Computed values

Task: estimate the transition-state theory on r2SCAN+rVV10 result for tetrakis(dimethylamido)hafnium adsorbed on a full inhibitor layer of butylphosphonic acid (bound by BuPO3H2 → PC4H10O3* + ½ H2; 5.7 per nm²), less one molecule per cell, on bare Ru(0001) slab (1.57 nm² periodic slab, gas held at 10 Pa) (remark: not checked against measurements; the reference layer relaxed to a lower form; with estimated vibrations).
Answer: log10 θ_eq of the intact molecule at 250 °C, neglecting reactions -10.0

Task: estimate the transition-state theory on rev-vdW-DF2//r2SCAN+rVV10 result for acetic acid adsorbed on amorphous HfO₂ with 6.7 OH/nm² (1.19 nm² periodic slab, gas held at 10 Pa) (remark: not checked against measurements; one patch of a glass that a learned potential made).
Answer: log10 θ_eq of the intact molecule at 250 °C, neglecting reactions -2.8